tetragonal Pt2TiMgSr in #119 by SevenNet-l3i5 (machine-learned potential) → C44 18.01 GPa, Poisson's ratio (Voigt–Reuss–Hill average) 0.387, longitudinal wave velocity of the polycrystalline aggregate 3.507 km/s, isotropic aggregate VS 1.509 km/s, Debye characteristic temperature from elastic data 182.6 K
TiS in P63/mmc by r²SCAN+SOC → DOS near EF (about ±0.4 eV) 0.611 states/eV per atom
triclinic ordered Ba1.5Ca0.5WO3F4 in #1 by DFT (PBEsol) → formation energy from the elements -3.20 eV/atom
Pd6SnTe2 in P-62m, (10-10) surface, 19.3 Å film by hybrid DFT (HSE06) (remark: doubtful: it includes the strain energy of another functional's geometry) → surface energy σ 0.63 J/m^2
trigonal CoMn (10-10) surface in #164, 6.3 Å thick film by DFT (PBEsol) (remark: doubtful) → DOS near EF (about ±0.2 eV) 1.404 states/eV per atom, spin polarisation near the Fermi level -12.17 %, maximum local spin moment 2.005 μB
orthorhombic TlCs2As in #38 by MACE-MPA-0 (machine-learned potential) → polycrystalline shear modulus in the Voigt-Reuss-Hill approximation 6.16 GPa, isotropic Young's modulus in the Voigt–Reuss–Hill (VRH) scheme 15.75 GPa, Poisson's ratio (Voigt–Reuss–Hill average) 0.279, longitudinal wave velocity of the polycrystalline aggregate 2.019 km/s, isotropic aggregate VS 1.117 km/s, Debye characteristic temperature from elastic data 103.5 K
monoclinic La2C2N4ClF in #6 by DFT (r2SCAN) → volumetric mass density 4.482 g cm⁻³, average nearest-neighbor distance 1.786 Å, unit-cell edge length a 5.409 Å, lattice parameter b 3.889 Å, lattice constant c 7.295 Å, cell angle beta (conventional cell) 95.54 °
orthorhombic Mg2BaO3 (100) surface in #71, 3.5 Å thick film by hybrid DFT (HSE06) → calculated Eg^dir 3.523 eV
orthorhombic TiSi (titanium monosilicide) in #65, (010) facet, 10.3 Å thick film by DFT (LDA) → calculated band-gap energy 0.00 eV [lab value: bulk TiSi (Pnma): band gap 0 eV (metallic, no gap)]
A15 Mo3Ge, substitutional Ni on the Ge site (Ni_{Ge}), 1 out of 8 by SevenNet-l3i5 (machine-learned potential) → energy of substitution 0.89 eV
GeP (germanium monophosphide), ultrathin sheet by DFT (LDA) → electron affinity (EA) 4.73 eV
trigonal GaHgTeI in #156, ultrathin sheet, 3 monolayers by r²SCAN+D3(BJ) (remark: doubtful) → electron affinity (EA) 3.71 eV